* Tl5HgNb2S8 (C2), pair in the close arrangement: PET-OMat-S (machine-learned potential) pair interaction energy (negative = attractive) -0.164 eV
* IrPt5Pd4Si5 (C2), large pair separation: OFR2 (remark: doubtful: it includes the strain energy of another functional's geometry) pair interaction energy (negative = attractive) -0.158 eV
* Rb4Ag2As2SeS7 (P1), middle pair: r2SCAN+D3(BJ) pair interaction energy (negative = attractive) -0.020 eV
* Ti4MoRh11 (Amm2), pair in the close arrangement: PET-MAD-S 1.6 (machine-learned potential) pair interaction energy (negative = attractive) 0.061 eV
* CdMo11Ir4 (I41/amd), large pair separation: r2SCAN meta-GGA (remark: doubtful) pair interaction energy (negative = attractive) 0.810 eV
* Sr3Hf3HO8 (I4/mcm), pair arrangement: intermediate: r2SCAN+rVV10 (remark: doubtful: the cell's symmetry or starting geometry may have kept it from a lower structure) pair interaction energy (negative = attractive) -0.512 eV
* Cs4In2SeCl9 (I4/mmm), pair arrangement: intermediate: AM05 (remark: doubtful: it includes the strain energy of another functional's geometry) pair interaction energy (negative = attractive) -0.150 eV
* MgAl11N8As4 (Cm), close pair: PBEsol+D3(BJ) (remark: doubtful: it includes the strain energy of another functional's geometry) pair interaction energy (negative = attractive) 0.566 eV
* Cs7KCd4Pb4 (Cm), pair arrangement: intermediate: BEEF-vdW (remark: doubtful: it includes the strain energy of another functional's geometry) pair interaction energy (negative = attractive) -0.017 eV
* Mg4Al7Ge (C2), large pair separation: HISS (remark: doubtful: it includes the strain energy of another functional's geometry) pair interaction energy (negative = attractive) -0.133 eV
* Sr4Pt2Cu6PbAs7 (C2), pair in the close arrangement: rev-vdW-DF2 (remark: doubtful: it includes the strain energy of another functional's geometry) pair interaction energy (negative = attractive) -0.134 eV
* In3Ga9Al12Ge2As22 (Cm), large pair separation: r2SCAN+D3(BJ)-ATM (remark: doubtful: the reference from which the result counts may be unsound) pair interaction energy (negative = attractive) -0.617 eV
* GaAl3B4CN7 (P1), large pair separation: r2SCAN meta-GGA (remark: doubtful: the cells may differ in a second way, such as a distortion that only some of them made, so their differences needn't come from the stated change) pair interaction energy (negative = attractive) -2.048 eV
* Ti9Fe2Au16 (I4/mmm), pair in the close arrangement: PET-OMat-S (machine-learned potential) pair interaction energy (negative = attractive) 0.292 eV
* In8MgSe7 (Cm), pair arrangement: intermediate: DFT-LDA (remark: doubtful: it includes the strain energy of another functional's geometry) pair interaction energy (negative = attractive) -0.292 eV
* Si6Ge5S (P3m1), far pair: r2SCAN meta-GGA (remark: doubtful) pair interaction energy (negative = attractive) 0.148 eV